Simulation summary

compound; symmetry; case; theory; remark; magnetization M [μ_B/atom]
GdPdAl; -; (10-10)-oriented slab, ca. 12 Å thick, outermost gadolinium exchanged for scandium; GGA-PBEsol; -; 1.59
MgMnBi2S4Cl2; C2/m; (010) surface, 3.8 Å film; r²SCAN; not the ground state; 0.50
Pt4CoZn3; Fmmm, no. 69; -; r²SCAN; -; 0.30
PdNi3(010); C2/m, no. 12; 7.7 Å thick film; DFT-LDA; -; 0.62
FeRhNi2; I4/mmm; (100) surface, 5.3 Å film; HSE; -; 1.52
Fe5Pt4Ni; Pmmm; -; r²SCAN; -; 1.75
TaCo6Al5; Cmmm; -; r²SCAN; -; 0.23
LaCrAs2; -; (11-20) film, about 8 Å thick (on the ordered crystal's own axes), with Y for the outermost La; HSEsol; -; 0.98